Simulation summary

LaSrAlTiO6 (F-43m); GGA-PBEsol; εs: 55.3; vs expt.: La0.5Sr0.5Al0.5Ti0.5O3 (alloy): static permittivity = 34.5 (ceramic, at microwave frequency, 0.25 wt% B2O3 sintering aid)